Computed values

I41/amd TbAsO4(110) on R-3 Ba2BiSbO6(10-11) by r2SCAN+rVV10 with HSE06 band edges (remark: 4f levels left out) -> valence-band edge of TbAsO₄ above that of Ba₂BiSbO₆ -2.71 eV, conduction-band edge of TbAsO₄ above that of Ba₂BiSbO₆ 0.592 eV
bcc Ta (110) grown on rhombohedral RbDyO₂ (10-14), fit 3 by r2SCAN+rVV10 -> shortest distance across the interface 1.99 angstrom, interface dipole Δ 4.29 eV
cubic Mo₃Si (100) grown on orthorhombic NiSi (001), fit 2 by r2SCAN+rVV10 -> W_sep 4.39 J/m^2, shortest distance across the interface 2.38 angstrom, Φ(Mo₃Si) − Φ(NiSi) -0.430 eV
BiOBr/PtSTe heterobilayer by r2SCAN+rVV10 with HSE06 band edges -> conduction-band edge of BiOBr above that of PtSTe -1.10 eV
rhombohedral MgCN₂ (01-12) grown on hexagonal BaAgSb (0001), fit 2 by r2SCAN+rVV10 -> W_sep 0.329 J/m^2, shortest distance across the interface 2.89 angstrom, interface dipole Δ 0.233 eV
hexagonal Zn (0001) grown on X₁-La₂SiO₅ (010) by r2SCAN+rVV10 -> shortest distance across the interface 2.03 angstrom, interface dipole Δ 1.29 eV
orthorhombic Y₃Ge₅ (010) grown on rhombohedral SbI₃ (01-12) by r2SCAN+rVV10 -> shortest distance across the interface 2.55 angstrom, interface dipole Δ -1.23 eV
P4/mmm MnPt(110) on P42/mmc PtS(100) by r2SCAN+rVV10 with HSE06 band edges (remark: this method failed a lab check: a barrier's change between two metals on one substrate) -> Schottky barrier Φn 0.858 eV, Schottky barrier Φp 0.708 eV
Tl(0001) on PbF2(110) (fluorite structure) by r2SCAN+rVV10 (remark: this method failed a lab check: a work of adhesion's change between two substrates) -> W_sep 0.360 J/m^2, adhesion energy Wad (capped at twice the metal's surface energy) 0.363 J/m^2, angle of contact 103 °
CsCl-type NdCd (100) grown on orthorhombic Rh₂O₃ (100) by r2SCAN+rVV10 -> shortest distance across the interface 2.21 angstrom, interface dipole Δ -1.32 eV
TiGe2 on CdS(0001) by DFT (r2SCAN) -> interface energy 0.234 J/m^2
CdHf on amorphous SiO2 by DFT (r2SCAN) (remark: a learned potential made the glass) -> effective work function 3.67 eV, work function Φ of the detached electrode 3.80 eV, unrelaxed work of adhesion 0.432 J/m^2